DFT results

When PtCuAl2 (Fm-3m) is calculated with PBEsol (remark: without LO-TO splitting), the top zone-centre optical mode is 297 cm⁻¹.
We ran PET-MAD-S 1.6 (machine-learned potential) on GaNbO4 (C2/m) (remark: without LO-TO splitting) and found that its top zone-centre optical mode is 894 cm⁻¹.
We ran HSE06 on TaPt2 (Immm) (+2.4% [100]/[010] shear strain) (remark: without LO-TO splitting) and found that its top zone-centre optical mode is 175 cm⁻¹.
We ran r2SCAN on Cu2Al (Cmmm) (remark: without LO-TO splitting) and found that its top zone-centre optical mode is 331 cm⁻¹.